formula; space group; case; functional; remark; result
Cu2MgSnTe4; I-4; (110) surface, ending in half a plane of Te over CuMg; r2SCAN+rVV10; -; electron work function 5.27 eV
monoclinic hafnium dioxide; P21/c, #14; defect pair of a substitutional lutetium impurity at the hafnium site and a substitutional yttrium impurity at the hafnium site (Lu_Hf–Y_Hf); HSE06; "the host may rearrange around Lu_Hf–Y_Hf(+2); the host may rearrange around Lu_Hf–Y_Hf(+1)"; "(2+/+) defect level above the top of the valence band 0.22 eV; (2+/+) defect level below the bottom of the conduction band 5.46 eV"
ordered Hg0.5Cd0.5Te (10-10) surface; P3m1, #156; CdTe-terminated, with HgTe beneath, from the bulk band edges; r2SCAN+rVV10; -; EA 4.96 eV
HfSeTe (100) surface; C2/m, #12; Te-terminated, with Se beneath; r2SCAN+rVV10; -; specific surface energy 0.16 J/m2
rutile GeO2; P42/mnm; -; r2SCAN with HSE06 band edges; -; p-type pinning level above the valence band edge 0.51 eV
rubidium disulfide; P-62m, #189; rubidium-site vacancy (V_Rb), 3g (0.64, 0, 0.5); HSE06; further charges may be stable; "(0/-) defect level above the top of the valence band 0.65 eV; (0/-) defect level below the bottom of the conduction band 2.03 eV"
NiRh2Se4 (100) surface; C2/m, #12; terminated by a half layer of Ni, with 2 Se beneath; r2SCAN; -; outward shift δz of outer Ni atoms with respect to mid-slab -0.37 Å
wolframite InTaO4; P2/c; Cr on Ta's site; HSE06; -; "(+/0) defect level above the top of the valence band 1.33 eV; (+/0) defect level below the bottom of the conduction band 3.97 eV; (0/-) defect level above the top of the valence band 1.75 eV; (0/-) defect level below the bottom of the conduction band 3.55 eV; (-/2-) defect level above the top of the valence band 2.78 eV; (-/2-) defect level below the bottom of the conduction band 2.52 eV"